Computed values

r²SCAN gives tetragonal Li12Na3RbGe4O16 in I4/m a magnetic moment per atom of 0.0 Bohr magnetons per atom.

r²SCAN gives L12 Ag3Au in Pm-3m a magnetic moment per atom of 0.0 Bohr magnetons per atom.